DFT results

Formula, System, Theory, Remark, "log10(forward TOF / s⁻¹) at 250 °C, without the back reaction"
clean (100)-oriented TiN surface, "reaction OctPO3H2 → C8H18O3P* + H* (by O-H scission, with the H going to the surface's N; OctPO3H2 = octylphosphonic acid), 1.78 nm² cell, gas at 10 Pa", transition-state theory on r2SCAN+rVV10, this method missed its lab check on sticking probabilities; crowded by its periodic images; no saddle was found; the adsorbed molecule has all but reacted, 4.2